1. intermetallic VMo2 [I4/mmm, No. 139], (001) surface, 9.2 Å film: DFT-PBEsol workfunction 4.14 eV
2. HfAuIn [P-6m2], (11-20) surface, 11.7 Å film: optB86b-vdW workfunction 4.55 eV
3. intermetallic CuInSn, (101)-oriented film, about 11 Å thick ({111} on the underlying cubic axes), with Bi for the outermost In: v2-sregTM workfunction 4.15 eV
4. intermetallic BaSrAu4 [Immm, No. 71], (100) surface, 4.7 Å film: DFT-PBEsol (remark: doubtful) workfunction 3.64 eV
5. intermetallic Rh5Al [P4/mmm, No. 123], (110) surface, 7.7 Å film: DFT-HSE06 workfunction 5.14 eV
6. oP10-iron tetraboride, (010) surface, 7.9 Å film: DFT (LDA) workfunction 6.07 eV
7. intermetallic BaPdAg2 [R-3m, No. 166], (11-20) surface, 6.9 Å film: HLE17 workfunction 3.59 eV
8. TaNbCo [Fmmm], (110) surface, 8.5 Å film: DFT-PBEsol workfunction 4.29 eV
9. CaRhSi (calcium rhodium silicide) [P4/nmm, No. 129], (100) surface, 8.2 Å film: DFT (LDA) workfunction 3.67 eV
10. intermetallic Rh2CoAl3 [P4/mmm, No. 123], (101) surface, 11.1 Å film: DFT (LDA) workfunction 4.01 eV
11. Zr3RhN, (110) film, about 9 Å thick (on the ordered crystal's own axes), with Sn for the outermost Zr: DFT-r2SCAN workfunction 4.28 eV
12. Y2Ni6B (yttrium nickel boride), (111)-oriented film, about 9 Å thick (on the ordered crystal's own axes), with La for the outermost Y: DFT-PBEsol workfunction 3.03 eV
13. intermetallic Zr3Ir2PdAl3 [P-62m, No. 189], (10-10) surface, 6.2 Å film: DFT-PBEsol workfunction 3.81 eV
14. beta-TiCu4, (100) surface, 4.5 Å film: DFT-r2SCAN workfunction 4.63 eV
15. YbIn3 [Pm-3m], (111) surface, 5.3 Å film: r2SCAN+SOC workfunction 3.60 eV
16. intermetallic Ru3RhAl4 [I4/mmm, No. 139], (100) surface, 8.4 Å film: r2SCAN+D3(BJ) workfunction 4.76 eV
17. Mo4GaGeC2 [P-6m2], (11-20) surface, 7.7 Å film: DFT-HSE06 workfunction 4.21 eV
18. Ti5Ru4Al [P4/mmm], (110) surface, 4.3 Å film: DFT-r2SCAN workfunction 4.33 eV
19. intermetallic MoNi2 [Cmcm, No. 63], (001) surface, 10.4 Å film: DFT-PBEsol workfunction 5.06 eV
20. Hf2Pt2AlSb (hafnium platinum aluminum antimonide) [I-42d, No. 122], (110) surface, 6.6 Å film: vdW-DF-cx workfunction 3.87 eV
21. Hf2NbC3 [P-3m1], (10-10) surface, 11.1 Å film: DFT-r2SCAN workfunction 3.78 eV
22. Fe3Al2B2 (iron aluminum boride) [Cmmm, No. 65], (110) surface, 14.2 Å film: DFT-r2SCAN (remark: doubtful) workfunction 4.61 eV
23. intermetallic YGa3 [Pm-3m, No. 221], (111) surface, 7.3 Å film: DFT-r2SCAN workfunction 3.98 eV
24. RhPCl2, Te at the P position (Te_P) in a sheet, 1 in 9: DFT (LDA) (remark: doubtful) workfunction 5.91 eV